First-principles data

Crystal  Symmetry  Method  Remark  Electron effective mass [m_0]
Cd$_{2}$BeSeTe$_{2}$  Imm2, orthorhombic  revTPSS  -  0.12
LiTiNO  Pmmn, orthorhombic  SCAN  doubtful  0.91
Rb2TlInBr4  P2/m  rMS-RPBEl  -  0.55
MgZnSn2O6  Imm2  LDA  -  0.28
Cs$_{4}$NaLi$_{3}$Se$_{4}$ (cesium sodium lithium selenide)  I$\bar{4}$2m, tetragonal  r2SCAN  doubtful  0.74
Sn$_{2}$GeSi$_{5}$  Pmm2, orthorhombic  LAK  -  0.30
Cu$_{2}$ZnIn$_{2}$Se$_{3}$S$_{2}$  Cm, monoclinic  r2SCAN  doubtful: the gap is so narrow that the bands may be inverted  0.08
Mg$_{2}$AsN$_{3}$  Cmc2$_{1}$, orthorhombic  r2SCAN  -  0.29
GaPOS3  P1  LDA  doubtful  0.77
BaMgPO4F  C2/c  r2SCAN  -  0.46
BaSiS$_{3}$  C2/m, monoclinic  MS-PBEl  -  0.74
PbGe$_{3}$Si$_{2}$N$_{8}$  R$\bar{3}$m, rhombohedral  PBEsol  -  0.29
BaSrCl$_{4}$ (barium strontium chloride)  R$\bar{3}$m, rhombohedral  rev-vdW-DF2  -  0.38
Sr$_{2}$BiInS$_{5}$ (strontium bismuth indium sulfide)  Cmc2$_{1}$, orthorhombic  SG4  -  0.28
ScYAl$_{2}$N$_{4}$ (scandium yttrium aluminum nitride)  P2/m, monoclinic  PBEsol  doubtful  0.34
CdHgZnTe$_{3}$ (cadmium mercury zinc telluride)  Imm2, orthorhombic  r2SCAN  -  0.06
Ba$_{2}$SnGeO$_{6}$  P2$_{1}$, monoclinic  HSE06  -  0.44
Zn$_{2}$Pb$_{3}$S$_{3}$Se$_{2}$  R$\bar{3}$m, rhombohedral  HSE06  -  0.21
SrCaNBr  P$\bar{3}$m1, trigonal  r2SCAN  -  0.76
In2GaAl3P6  P-4m2  PBEsol  doubtful  0.36
BaSrBiBr  R-3m  r2SCAN+D4  -  0.23
B$_{4}$PAsSb$_{2}$  Amm2, orthorhombic  TASK  -  0.30
K$_{2}$CsNbO$_{4}$ (potassium cesium niobium oxide)  I$\bar{4}$, tetragonal  MVS  -  0.60
ZrTiSe$_{3}$S$_{3}$  Pm, monoclinic  rVV10  -  0.46
AlInBAs₃  Cm, no. 8  PBEsol  doubtful: the gap is so narrow that the bands may be inverted  0.31
YSbO$_{4}$  I4$_{1}$/amd, tetragonal  r2SCAN  -  0.43
LaGaTe$_{2}$ (lanthanum gallium telluride)  Pmc2$_{1}$, orthorhombic  LMBJ  doubtful  1.20
Ba$_{3}$Lu$_{4}$O$_{9}$ (barium lutetium oxide)  R32, rhombohedral  vdW-DF-cx  -  0.48
AgCd2GaS4  I-42m  mTASK  -  0.22
Sr2Mg3O5  Immm  PBEsol  -  0.40
Sr$_{2}$SiO$_{4}$  I4/mmm, tetragonal  r2SCAN  -  0.55
HgZn$_{2}$Te$_{3}$ (mercury zinc telluride)  P3m1, trigonal  r2SCAN  -  0.06